{"formula": "Ag15InSn4", "sg": "P4/mmm, no. 123", "case": "neutral point defect Sn_Ag (site 1 of 6), cell size N_atoms = 40", "xc": "r2SCAN", "DOS within ~0.4 eV of E_F [states/eV per atom]": 0.300}
{"formula": "PtGaSi", "sg": "P4/nmm, no. 129", "xc": "r2SCAN", "volume [Å^3/atom]": 17}
{"formula": "MgLaCu", "sg": "P-62m, no. 189", "case": "neutral point defect Va_Cu (9-fold site), cell size N_atoms = 27", "xc": "r2SCAN", "DOS within ~0.4 eV of E_F [states/eV per atom]": 0.850}
{"formula": "(10-10)-oriented Fe6Ge2P surface", "sg": "P-62m, no. 189", "case": "16.4 Å thick film", "xc": "PBEsol", "DOS within ~0.2 eV of E_F [states/eV per atom]": 0.798, "spin polarization ratio near the Fermi energy [%]": -63.45, "max. atomic spin moment m_s [μ_B]": 2.471}